Computed values

r²SCAN predicts that Cu3 S2 Te2 Ti1 (space group Cmm2) has a ħω_p (intraband, unscreened) of 2.24 eV, a lowest of the three principal unscreened plasma energies of 1.09 eV, a lowest plasmon energy ħω_pl of 17.44 eV, a solar absorptance αs (opaque) of 68 %, a VLT (10 nm film) of 53 % and a spectral extent of optical hyperbolicity of 0.67 eV.

r²SCAN predicts that Au1 In5 Rh4 (space group P4/mmm) has a real part of the relative permittivity at 633 nm of -2.8 and an imaginary part of the dielectric function at 633 nm of 15.

r²SCAN predicts that La2MgCu4Ga3 (space group P-4m2) has a ρλ along the worst axis of 23.2 ×10⁻¹⁶ Ω m².

r2SCAN+rVV10 predicts that Fr5 I6 Na1 (space group C2/m) has a minimum Na–I interatomic distance of 3.37 Å and a minimum Fr–I interatomic distance of 3.82 Å.

r²SCAN predicts that Mg2 Nb1 Ni3 Sb3 (space group Cc) has an energy above the ground-state hull of 0.0 meV/atom, an E_coh of 3.99 eV/atom, a crystallographic density Dx of 6.98 g cm⁻³ and a SOC-corrected formation energy of -0.492 eV/atom.

r2SCAN+U+rVV10 predicts that RbKMnI4 (space group P21/m) has an energy above the ground-state hull of 7 meV/atom, a crystallographic density Dx of 3.83 g cm⁻³ and a SOC-corrected formation energy of -1.316 eV/atom.

r2SCAN+rVV10 predicts that Ba5 S17 Sb8 (space group C2/c) has a mh at 9° to [100] of 1.2 mₑ, an effective mass of holes in the b direction of 3.0 mₑ and an effective hole mass along a direction tilted 9° from the normal to the a–b plane of 8.4 mₑ.

r²SCAN predicts that Cu3 Sr2 (space group Cmcm) has a Cu 3d orbital occupancy per atom of 9.9 and a centre of gravity of the occupied Cu 3d states with respect to the Fermi energy of -2.91 eV.